| compound | case | theory | remark | Zr 3d5/2 binding energy (referenced to the vacuum level of the adsorbate-free surface, calibrated to one measured line) [eV] |
|---|---|---|---|---|
| bare monoclinic ZrO2(-111) | surface Zr atom (bonded to 6 O, and to P of the adsorbate; 1.1 Å below the adsorbate-free surface's top heavy atom) beside intact adsorbed PH3, coverage 0.75 per nm² | PBEsol ΔSCF on r²SCAN+rVV10 geometries | its lab check passed, but had no case like this; its calibration, in a metal, may not carry over; less sure for a transition metal in a compound | 186.53 |